{"formula": "a-InGaZnO₄ obtained at a quenching rate of 3 K ps⁻¹", "case": "Ga atom (with a share of the trapped electrons; neighbours O at 1.86, 1.89 and 1.92 Å; nearest metal Zn at 2.69 Å; 1.62 Å from the defect) at an O vacancy (charge 0; the missing O was bonded to 1 Ga and 3 Zn; nearest metals Ga at 1.6 Å, Zn at 1.8 Å, Zn at 1.8 Å, Zn at 3.1 Å and Ga at 3.4 Å)", "xc": "HSE06 on r²SCAN geometries", "remark": "such values missed their lab check; a learned potential made the glass; the sign means little, as η is near 1", "NQCC C_Q for Ga-71 [MHz]": -16.1, "quadrupole asymmetry parameter η": 0.90}